DFT results

Within HSE06 on r2SCAN geometries, O on P's site at the perfect screw dislocation in InP [F-43m] (Burgers vector 1/2⟨110⟩, line along ⟨110⟩, core structure: glide set, reconstructed with a double period, one defect per 16.7 Å of line) (remark: the same calculation in r2SCAN missed its lab check in Si) is found to have a defect–dislocation interaction energy at defect charge q = +1, with attraction counted as positive of 1.40 eV.

Within PBE0-D3(BJ)//ωB97X-D3(BJ) (ωB97X-V for some structures), the gas-phase silylation Ni(tmeda)Cl2 + SiHCl3 → Ni(SiCl3)(tmeda)Cl + HCl (tmeda: tetramethylethylenediamine) (remark: not checked against measurements) is found to have an enthalpy of activation at 298 K (triplet pathway, from separated reactants) of 103.7 kJ mol⁻¹.

A Ga atom (with a share of the trapped electrons; neighbours O at 1.86, 1.87 and 1.92 Å; nearest metal Ga at 2.43 Å; 2.77 Å from the defect) at an O vacancy (charge 0; the missing O was bonded to 3 Ga; nearest metals Ga at 1.4 Å, Ga at 2.2 Å, Ga at 2.8 Å, Zn at 3.3 Å and Ga at 3.3 Å) in amorphous Ga-Zn oxide (Ga:Zn = 2:1) was studied in r2SCAN ΔSCF (remark: not checked against measurements; a learned potential made the glass), where its Ga 2p core-level binding energy shift relative to the Ga average in the defect-free film equals -0.67 eV.

Within ωB97X-D3(BJ), the gas-phase oxidative addition Ir(hfac)(CO)2 + NH3 → IrH(hfac)(NH2)(CO)2 (hfac: hexafluoroacetylacetonate) is found to have a Δ‡S at 298 K and 1 bar (singlet PES, referenced to separated reactants) of -136.1 J/(mol K) and a ZPE contribution to ΔH‡ relative to the separated reactants on the singlet surface of -5.2 kJ mol⁻¹.

Ga on Al's site near the interface of Al2O3 on Al0.25Ga0.75N(0001) (1.7 Å into the amorphous Al2O3 from interface 1, the Ga face, (0001), of Al0.25Ga0.75N against Al2O3, at a site bonded to 5 O) was studied in HSE06 (remark: one site in one model; one charge is only metastable; this method missed its lab check), where its ε(0/-1) − E_VBM, Al0.25Ga0.75N equals 4.71 eV, its E_CBM(Al0.25Ga0.75N) − ε(0/-1) equals -1.00 eV, its (0/-1) charge transition level above the VBM of amorphous Al2O3 equals 5.07 eV and its trap depth below the conduction band of amorphous Al2O3, 0/-1 transition equals 0.36 eV.

Within HSE06, an Ag_{Al} center in cubic aluminum monophosphide is found to have a FWHM at room temperature of the luminescence from electron capture by a centre of charge -1 of 0.26 eV.

The Sn_{Ge}-S_{Ge} complex in diamond-cubic germanium [Fd-3m] (M_tot = 1 μ_B at q = +1, M_tot = 0 μ_B at q = 0) was studied in DD-r2SCAN (remark: it has rearranged away from the named sites; such values missed their lab check), where its energy released on relaxing charge state 0 from the equilibrium geometry of charge state +1 to its own equals 0.06 eV.

Within r2SCAN on r2SCAN+rVV10 geometries, a surface Pt atom (bonded to 9 Pt, and to Cl of the adsorbate; level with the adsorbate-free surface's top heavy atom; one of 5 alike) beside the adsorbed product of the step MoOCl4 → MoOCl3* + Cl* on bare Pt(111) (coverage 0.94 per nm²) (remark: the program warned about the relaxation's electronic state; the product may have lower forms) is found to have an atoms-in-molecules (AIM) charge on Pt in the ground state of 0.06 e, a Q_Bader of Pt (final state, incl. core-hole charge) of 0.10 e and a CLS_max − CLS_min for Pt 4f7/2 over like atoms (initial state) of 0.33 eV.

Within r²SCAN, diffusion of H atoms along the Σ5 (310) symmetric tilt grain boundary ([001] tilt axis) in bcc Mo (remark: this method missed its lab check) is found to have a Q = E_f + E_m along [001] (E_f = 0 if no defect must form) of 0.41 eV, a Q = E_f + E_m along [1-30] (E_f = 0 if no defect must form) of 0.45 eV, an activation energy difference relative to bulk diffusion, along the easiest direction of 0.24 eV and a difference between grain-boundary and bulk activation energies plus segregation energy (lowest-barrier direction) of -0.53 eV.

a short-circuited RuO2(100)/Hf0.5Zr0.5O2(001)/RuO2(100) capacitor with a polar Pca2_1 film and O-terminated electrodes (8 cation planes thick, ordered alloy, rutile RuO2 strained to fit the film, abrupt single-domain model, polarization counted from cubic fluorite, with 1/2 O removed and 1/2 N added for each outermost cation at its top interface, polarized away from the top interface, at the interface that the polarization points toward) was studied in r2SCAN+rVV10 (remark: not checked against measurements; an electrode reconstructed; the film reconstructed here), where its number of contacts from film Hf to electrode O, normalized by interface area equals 5.0 per nm², its shortest distance from a film hafnium atom to an electrode oxygen atom equals 2.03 angstrom, its average contact length d_avg from hafnium in the film to oxygen in the electrode equals 2.09 angstrom, its number of contacts from film Hf to electrode Ru, normalized by interface area equals 6.3 per nm², its shortest distance from a film hafnium atom to an electrode ruthenium atom equals 2.67 angstrom and its average contact length d_avg from hafnium in the film to ruthenium in the electrode equals 3.21 angstrom.

Within r²SCAN, a Si vacancy near the SiO2 interface on both polar faces of 4H-SiC (model 3) (in 4H-SiC, 5.8 Å from interface 1 on the Si face (0001) facing SiO2, bonded to 4 C) (remark: one site in one model; the same calculation in HSE06 missed its lab check) is found to have a position of the -1/-2 charge transition level relative to the valence-band maximum of 4H-SiC of 2.11 eV and a position of the -2/-3 charge transition level relative to the valence-band maximum of 4H-SiC of 2.56 eV.

Within HSE06, the V_{N}-Be_{Al} complex in wurtzite aluminium nitride [P6_3mc] (charge -1, spin 1/2, about Cs symmetry, nucleus: N with 4 Al at 1.87 to 1.92 Å, 3.66 Å from the atom with the most spin, mean of 2 alike) is found to have an isotropic hyperfine parameter A_iso of ¹⁴N of 3.45 MHz, an axial part b of the ¹⁴N hyperfine interaction (A∥ = a_iso + 2b) of 0.54 MHz, a ∫(ρ↑ − ρ↓) dV over the atom's Voronoi cell of 0.013 electrons, a l = 0 projected spin population in the atom's PAW sphere of 0.001 electrons and a site-projected net spin of p character (PAW sphere) of 0.004 electrons.

Within HSE06+D3(BJ), a V_O–NH complex near the a-Al2O3/monolayer MoS2 interface (1.5 angstroms inside the Al2O3 (amorphous) from interface 1) (remark: one site in one model; includes a wider rearrangement of the stack; a lower structure may be missing; not checked against measurements) is found to have a binding energy (positive if bound) relative to a free NH radical (Fermi level at the VBM of monolayer MoS2) of 1.65 eV, a binding energy (positive if bound) relative to a free NH radical (Fermi level at mid-gap of monolayer MoS2) of 3.62 eV and a binding energy (positive if bound) relative to a free NH radical (Fermi level at the CBM of monolayer MoS2) of 5.74 eV.

An In atom (bonded to 6 O; to 5 O without the defect; 3.84 Å from the defect) at an O vacancy holding one H (charge -1; as H on metal; the missing O was bonded to 3 In and 1 Zn; nearest metals In at 1.8 Å, In at 2.2 Å, Zn at 2.2 Å, In at 2.3 Å and Zn at 3.7 Å) in amorphous InGaZnO_x (In/Ga/Zn molar ratio 2/1/2) was studied in r²SCAN (remark: such values missed their lab check, which had only other elements; a learned potential made the glass; it may ionize in a larger cell; metals trap two of the electrons, and in HSE06 such forms are almost never as stable as charge +1), where its C_Q (e²qQ/h) of ¹¹⁵In equals -272 MHz and its EFG asymmetry parameter η equals 0.88.

Within r2SCAN+rVV10, the band of the antisymmetric stretch of H bonded to two B (the higher in wavenumber of 2 such; one mode per cell) at the reacting site after the step Si-H* + B2H6 → Si-B2H5* + H2 on 2×1-reconstructed (100) face of silicon with one hydrogen atom chemisorbed on every dimer atom (supercell cross-section 1.2 nm²) (remark: not checked against measurements; the product may have lower forms) is found to have an IR intensity per cell with the field normal to the surface of 0.1 km/mol.

A Mg_{Si} center in 4H-carborundum [P6_3mc] (4H polytype, charge +1, C3v symmetry, atom: the defect's Mg, with 4 C as neighbours) was studied in r²SCAN, where its on-site force constant along the stiffest axis (all other atoms fixed) equals 10.7 eV/Å², its self-force constant along the middle principal axis with the rest of the lattice frozen equals 10.4 eV/Å² and its smallest eigenvalue of the on-site force-constant matrix with all other atoms held fixed equals 8.20 eV/Å².

Within HSE06 on r2SCAN geometries, an O atom (bonded to 1 In, 1 Ga and 2 Zn; 3.04 Å from the defect) at an O vacancy (charge 0; the missing O was bonded to 3 In; nearest metals In at 1.8 Å, In at 2.0 Å, In at 2.5 Å, Zn at 3.4 Å and Ga at 3.5 Å) in amorphous InGaZnO_x (In/Ga/Zn molar ratio 2/3/1) (remark: such values missed their lab check; a learned potential made the glass; the sign means little, as η is near 1) is found to have a ¹⁷O C_Q of -2.01 MHz.

A Mn_{Al} center in rhombohedral lanthanum aluminum oxide [R-3c] (charge-state-specific ground-state geometry) was studied in HSE06 (remark: rough, as the host's stress is far from linear; the supercell may bias an open shell's anisotropy; not checked against measurements), where its ΔE^f (q = 0, hydrostatic, ΔV/V_0 = -1.5%) equals 118 meV, its ΔE^f (q = 0, hydrostatic, ΔV/V_0 = +1.5%) equals -114 meV, its formation energy at +2% (001) biaxial strain relative to the unstrained crystal, q = 0 equals -265 meV, its formation enthalpy change of the defect in charge state 0 with uniaxial loading along [100] to -1% strain, preferred orientation equals -12 meV and its formation enthalpy change of the defect in charge state 0 with uniaxial loading along [100] to +1% strain, preferred orientation equals -54 meV.

Si3H8(ad) → SiH3SiHSiH3(ad) + H(ad) on Ni/Si-terminated NiSi(111) precovered with CH2CHCH2 at 1.7 × 10¹⁴ cm⁻² (cell cross-section 1.16 nm^2) was studied in optB88-vdW//rev-vdW-DF2 (remark: the same calculation in rev-vdW-DF2 missed its lab check on clean surfaces' barriers; getting through the layer probably has a higher barrier), where its activation energy from the adsorbed reactant equals 0.28 eV, its E_TS − E(separately adsorbed products) equals 1.56 eV and its E_TS − E(gas-phase reactant) equals -0.47 eV.

Within ωB97M-V//ωB97X-D3(BJ), the gas-phase reaction between Sn(CH3)4 and atomic Br yielding Sn(CH2)(CH3)3 and HBr by abstraction is found to have a heat of reaction ΔH at 298 K of 71.6 kJ mol⁻¹, a Gibbs free energy of reaction at 100 °C and 1 bar of 50.0 kJ mol⁻¹, a Gibbs free energy of reaction at 200 °C and 1 bar of 44.1 kJ mol⁻¹, a Gibbs free energy of reaction at 300 °C and 1 bar of 38.2 kJ mol⁻¹ and a Gibbs free energy of reaction at 400 °C and 1 bar of 32.3 kJ mol⁻¹.

The reaction Na-O + H2 → Na-H + H-O of one molecule with one Na-O bond in non-crystalline Na2Si2O5 (at one 2.34 Å bond picked for a low transition state and for a low product, with the attacked Na bonded to 4 O, and the leaving O to 1 Si and 3 Na at angles of 101°, 104° and 135° to the bond) was studied in r2SCAN+rVV10 (remark: this method missed its lab check on reaction energies; a learned potential made the glass; other bonds change too; the search is unsure in glasses with a metal; the attacked bond doesn't fully break), where its E(product) − E(empty glass) − E(free molecule) equals 0.52 eV.

Hf diffusion in bulk fcc Ir was studied in RPBE (remark: the same calculation in r2SCAN missed its lab check), where its energy barrier for migration of the pair formed by Hf on an Ir site and an Ir vacancy equals 2.49 eV.

Within r2SCAN on HSE06 geometries, Nb on Ga's site in wurtzite GaN [P63mc] (charge +1, spin 1/2, about C1 symmetry, nucleus: Ga with 4 N at 1.93 to 1.98 Å, 3.16 Å from the atom with the most spin) is found to have a ⁶⁹Ga quadrupolar coupling constant C_Q of 15.2 MHz and a ∫(ρ↑ − ρ↓) dV over the atom's Voronoi cell of 0.008 electrons.

the transition state of the gas-phase silylation Pt(MeCp)(CH3)3 + Si2Cl6 → Pt(SiCl3)(MeCp)(CH3)2 + SiCl3CH3 (singlet pathway) was studied in ωB97X-D3(BJ), where its interatomic distance R(Si-C) of the incipient bond equals 1.88 angstrom and its MBO(Si···C) for the bond being formed equals 1.04.